Simulation summary

Formula  Case  Theory  Remark  Transition level above valence band of Si (+2/+1) [eV]  Transition level below conduction band of Si (+2/+1) [eV]  Transition level above valence band of amorphous HfSiO4 (+2/+1) [eV]  Transition level below conduction band of amorphous HfSiO4 (+2/+1) [eV]  Transition level above valence band of Si (+2/0) [eV]  Transition level below conduction band of Si (+2/0) [eV]
vacant O site near the junction of HfSiO$_4$ with the (001) surface of Si  within the amorphous HfSiO$_4$ layer adjoining the upper (001) silicon surface, at a distance of 0.8 Å from interface 1, 2 Si in the site's first shell  HSE06  one site in one model; one charge is only metastable; a nearby site is lower; a lower state of another sort isn't counted; a lower structure may be missing; this method missed its lab check  -0.02  1.15  2.76  3.14  -0.31  1.44